Simulation summary

1. dissociation of adsorbed O$_{2}$ into 2 O adatoms on Ru(0001) with C$_{2}$H$_{5}$ preadsorbed at 2.9 nm⁻², cell cross-section 1.02 nm^2: r2SCAN+rVV10//rev-vdW-DF2 (remark: the same calculation in rev-vdW-DF2 missed its lab check on clean surfaces' barriers; the layer rearranges into a higher form than its reference, and a lower one may exist; the search may have missed a lower arrangement of the layer; no saddle, as the path falls straight to the products) energy of the proposed path's top above the separately adsorbed products 4.40 eV
2. gaseous MoCl3(NMe2), name: trichloro(dimethylamido)molybdenum: PBE0-D3(BJ)//ωB97X-D3(BJ) (remark: not checked against measurements) vertical ionization energy 7.75 eV, adiabatic ionization energy 7.44 eV, vertical electron affinity 1.22 eV, adiabatic electron affinity 2.07 eV, anion vertical detachment energy 2.98 eV
3. amorphous SiO2 with 4.1 OH per nm², band of the antisymmetric deformation of CH3 bonded to C (2 modes per cell) at the reacting site after the step O-H* + Si(nPr)Cl3 → O-Si(nPr)Cl2* + HCl, 1.5 nm² cell: r2SCAN+rVV10 (remark: such values missed their lab check in r2SCAN+rVV10; one small patch, and a learned potential made the glass; the product may have lower forms) harmonic wavenumber (intensity-weighted mean) 1491 cm-1, harmonic wavenumber with D in place of H 1085 cm-1
4. gas-phase reaction BCl3(NHMe2) → BCl3 + HNMe2: a collision-limit estimate on PBE0-D3(BJ) (remark: not checked against measurements) log10 of an upper bound on the high-pressure rate constant in s⁻¹ (200 °C) 4.2, log10 of an upper bound on the high-pressure rate constant in s⁻¹ (300 °C) 6.7, log10 of an upper bound on the high-pressure rate constant in s⁻¹ (400 °C) 8.5
5. dissociation of an isolated CCl$_{3}$O molecule into COCl$_{2}$ and Cl⁻ upon capture of a free electron, parent molecule: trichloromethoxy radical: ωB97M-V//ωB97X-D3(BJ) (remark: not checked against measurements) thermochemical threshold energy at 0 K -4.22 eV
6. hydroxylated monoclinic ZrO2(-111), with 4.5 bridging OH per nm², reaction [C6H5N]H* + Hf(NMe2)4 → [C6H5N]Hf(NMe2)3* + HNMe2 (Hf(NMe2)4 = tetrakis(dimethylamido)hafnium) at a full inhibitor layer of aniline (bound by aniline + OH* → C6H6N* + H2O; 2.3 per nm²), less one molecule per cell,, 1.33 nm² cell, gas at 10 Pa: transition-state theory on ωB97M-V//r2SCAN+rVV10 (remark: not checked against measurements; from a constrained structure, not a true saddle; the top may be a constrained point on the way into the layer; with estimated vibrations) log10 of the rate constant of the reaction from the adsorbed state in s⁻¹ (250 °C) 5.6
7. MoSi$_{2}$(10$\bar{1}$1) surface reaction CH$_{3}$C* → CH$_{2}$C* + H* (hexagonal crystal structure, Si-terminated slab): harmonic transition-state theory on r2SCAN+rVV10//rev-vdW-DF2 (remark: the same calculation in rev-vdW-DF2 missed its lab check on barriers) log10 of the forward rate constant in s⁻¹ (200 °C) 9.0, log10 of the forward rate constant in s⁻¹ (300 °C) 9.6, log10 of the forward rate constant in s⁻¹ (400 °C) 10.0, log10 of the backward rate constant in s⁻¹ (300 °C, per site at unit coverages) 7.9
8. anatase TiO$_{2}$(001) ALD starting surface with 4.7 terminal hydroxyls (OH) per nm², reaction OH* + EtSH → SEt* + H2O (surface group's replacement), periodic surface cell, 1.28 nm²: transition-state theory on r2SCAN+rVV10 (remark: not checked against measurements; the barrier may be largely the molecule's release from another site; the products lie above the transition state) log10 of the rate constant of crossing the barrier in s⁻¹ (from the adsorbed state, 300 °C) 6.7, log10 of the rate constant of crossing the barrier in s⁻¹ (from the adsorbed state, 400 °C) 7.6
9. hexagonal Rh1 Te1 [P6$_{3}$/mmc, No. 194]: hybrid DFT (HSE06) (remark: not checked against measurements) product ρλ of resistivity and mean free path (constant mean free path, along a) 14.8 ×10⁻¹⁶ Ω m², product ρλ of resistivity and mean free path (constant mean free path, along c) 7.61 ×10⁻¹⁶ Ω m², product ρλ of resistivity and mean free path (constant mean free path, averaged over directions) 11.3 ×10⁻¹⁶ Ω m²
10. wurtzite AlN with 4.17% In and 4.17% Lu on the cation sublattice, fully relaxed, single Al$_{44}$In$_{2}$Lu$_{2}$N$_{48}$ SQS: DFT (LDA) (remark: the same calculation in r2SCAN+rVV10 missed its lab check) optical permittivity perpendicular to c 4.69, optical permittivity along c 4.90
11. Cl-terminated Si(100)-(2×1) (one Cl per dimer atom), etch step (*Si)2(*SiCl)CCl + HCl(g) → (*Si)(*SiCl)CHCl + *SiCl (HCl breaking the C-Si back bond; C in place of the reacting Si atom), supercell cross-section 1.18 nm²: r2SCAN+rVV10 (remark: this method missed its lab check on barriers; a higher saddle may lie on the way) activation barrier (from the adsorbed state) 1.92 eV, transition-state energy (relative to the separated reactants) 1.75 eV, reverse barrier 1.99 eV, overall barrier (largest rise from any state to a later one) 1.92 eV
12. H/AlN(10$\bar{1}$0) with 6.5 H atoms nm⁻² adsorbed on the originally clean surface, reaction H(g) → H(surface), 0.93 nm^2 surface supercell: r2SCAN+rVV10 (remark: not checked against measurements) mean reaction energy (from zero up to this coverage) -3.21 eV